Calculated properties

Q: What does HSE give for Ag3Rh(PO4)2(001) surface (space group C2/m, no. 12) (top layer a half-occupied layer of Ag, then O, from the bulk band edges)?
A: The electron affinity is 3.12 eV.

Q: What does HSE give for MgGa2GeN4(110) surface (space group I-42m, no. 121) (top layer N, then 2 Ga, from the bulk band edges)?
A: The electron affinity is 3.50 eV.

Q: What does HSE give for the (110) surface of P2O5 (space group Fdd2) (ending in O over O and P, from the bulk band edges)?
A: The electron affinity is 4.23 eV.

Task: estimate the HSE result for Sr2CaBi2(10-11) surface (space group P-3m1, no. 164) (top layer Sr, then Bi, from the bulk band edges).
Answer: electron affinity 2.18 eV

Task: estimate the r²SCAN result for Li3LaAs2(01-12) surface (space group P-3m1, no. 164) (top layer As, then Li, from the bulk band edges).
Answer: electron affinity 3.37 eV

Q: What does r2SCAN+U give for MnGeO4(110) surface (space group Cmmm, no. 65) (top layer O, then Mn, from the bulk band edges)?
A: The electron affinity is 6.95 eV.

Task: estimate the HSE result for Al4Sb3As(110) surface (space group P-43m, no. 215) (top layer Al, then 2 Sb, from the bulk band edges).
Answer: electron affinity 3.92 eV

Q: What does r2SCAN+rVV10 give for Ca5Ga2Sb6(010) surface (space group Pbam, no. 55) (top layer a half-occupied layer of Ca, then Ca and Sb, from the bulk band edges)?
A: The electron affinity is 2.95 eV.